DFT results

B1WC predicts that RbBr$_{3}$ [P$\bar{1}$, #2] (at the lattice parameters of KBr$_{3}$) has a calculated smallest direct gap of 2.813 eV. r2SCAN gives stannite-type Cu$_{2}$CdSiTe$_{4}$ (biaxial ε$_{∥}$ = +3%, (110) plane) an energy relative to the unstrained cell of 15.05 meV/atom and a mean in-plane stress, positive in tension of 2.787 GPa. OFR2 gives Cu$_{3}$Si [Pm$\bar{3}$m, #221] a density of states within about 0.2 eV of the Fermi level of 0.286 states/eV per atom and a mean Fermi velocity of 9.698 10⁵ m/s. PBEsol+DMFT gives NbSi$_{4}$C$_{5}$ [P3m1, #156] a calculated band gap of 0.00 eV. PBEsol gives Hf$_{4}$Mn [I4/m, #87] (at the lattice parameters of Ta$_{4}$Mn) (remark: without LO-TO splitting) a highest zone-center phonon frequency of 246 cm⁻¹. HSE06 predicts that Sc$_{2}$SbBi [P6$_{3}$/mmc, #194] (biaxial ε$_{∥}$ = +0.5%, (0001) plane) has a calculated band gap of 0.00 eV. PET-MAD-S 1.6 (machine-learned potential) gives Cs$_{2}$AuBr [Fm$\bar{3}$m, #225] a bulk modulus of 14 GPa. optB86b-vdW predicts that Ta2AlCo5 [C222] (-1.2% uniaxial strain along [100]) has a density of states within about 0.2 eV of the Fermi level of 0.948 states/eV per atom, a spin polarisation near the Fermi level of -25.17 % and a largest spin moment on one atom of 0.868 μB. r2SCAN predicts that Ge$_{2}$Si$_{2}$C [R3m, #160] (biaxial ε$_{∥}$ = +2.4%, (0001) plane) has a density of states within about 0.2 eV of the Fermi level of 0.095 states/eV per atom, an energy relative to the unstrained cell of 12.65 meV/atom and a mean in-plane stress, positive in tension of 4.694 GPa. LDA gives Zn4S2SeTe [I-4] a lowest optical phonon at the zone centre (negative if imaginary) of 73.54 cm⁻¹. r2SCAN gives cubic CaSiO$_{3}$ perovskite (biaxial ε$_{∥}$ = +4.5%, (110) plane) a density of 3.947 g/cm³, a mean distance to the nearest neighbour of 1.956 Å, a shortest distance from O to its first shell of neighbours of 1.811 Å, a longest distance from O to its first shell of neighbours of 1.866 Å and a strain normal to the (110) plane of -1.716 %. When CaSiO3 (cubic perovskite, Pm-3m) is measured, the density is 4.258 g/cm³ (high-pressure phase, zero-pressure value from Birch-Murnaghan fit, diamond-anvil X-ray diffraction). HSE06 gives Cs$_{4}$Ca$_{2}$Te$_{3}$S [Cm, #8] a calculated smallest direct gap of 3.260 eV. r2SCAN gives Nb$_{2}$W$_{3}$C$_{2}$N$_{3}$ [P3m1, #156] a volume of 10.6 Å³ per atom. r2SCAN predicts that CsRbLi2S2 [P4mm] has a calculated band gap of 3.34 eV. r2SCAN predicts that Au$_{7}$Sn [Fm$\bar{3}$m, #225] has a resistivity at 300 K of 18.4 μΩ cm. PBEsol predicts that CaSiN$_{2}$ [I$\bar{4}$2d, #122] has a lowest optical phonon at the zone centre (negative if imaginary) of 157.4 cm⁻¹, a mean electronic relative permittivity of 5.066, a long-wavelength refractive index (mean over directions) of 2.251 and a birefringence (extraordinary less ordinary index) of -0.034. r²SCAN0 predicts that Mg$_{2}$CdZn$_{3}$S$_{6}$ [P3m1, #156] has a calculated smallest direct gap of 4.119 eV. optB88-vdW predicts that beta-Nb$_{2}$N has a density of states within about 0.4 eV of the Fermi level of 0.452 states/eV per atom. PBEsol gives ZnS [P3m1, #156] (applied [0001]–[1$\bar{1}$00] shear of +5.4%) a lowest optical phonon at the zone centre (negative if imaginary) of 32.42 cm⁻¹, a mean electronic relative permittivity of 6.082 and a long-wavelength refractive index (mean over directions) of 2.466. As measured, unstrained ZnS (phase not stated) has a refractive index of 2.356 (Ag-activated). As measured, unstrained ZnS (zincblende, F-43m) has an electronic permittivity of 5.105 (polycrystal, CVD multispectral grade, high-frequency limit). optPBE-vdW predicts that Tl$_{2}$SCl$_{6}$ [Fm$\bar{3}$m, #225] has a volume of 26.9 Å³ per atom. HSE12 gives Ti$_{2}$Cr [Cmcm, #63] (at 8 gigapascals) a volume of 14.3 Å³ per atom. PBEsol predicts that KLi$_{2}$P [Pmmn, #59] has a calculated smallest direct gap of 1.016 eV. optB88-vdW gives Cs$_{3}$Au$_{2}$Cl$_{2}$Br$_{3}$ [I4/mmm, #139] a calculated band gap of 1.01 eV. MACE-MPA-0 (machine-learned potential) predicts that Mg$_{6}$In$_{2}$C [P4/mmm, #123] has a bulk modulus of 46 GPa.